Within transition-state theory on r²SCAN+rVV10, the reaction C2F3O* → CF3* + CO* at a full inhibitor layer of CF3COOH (bound by CF3COOH → C2OF3* + O* + ½ H2; 3.4 per nm²) on bare W(110) (1.48 nm² cell) (remark: this method missed its lab check on layers' densities and losses; faster ways of decomposing weren't searched; the product can fall back, so it assumes a further step that takes 1 s; the products may lie far above their lowest places; with estimated vibrations) is found to have a lg(r$_{net}$ / s⁻¹) per site, competing pathways excluded, T = 150 °C of -12.6, a lg(r$_{net}$ / s⁻¹) per site, competing pathways excluded, T = 250 °C of -10.2 and a lg(r$_{net}$ / s⁻¹) per site, competing pathways excluded, T = 350 °C of -8.6.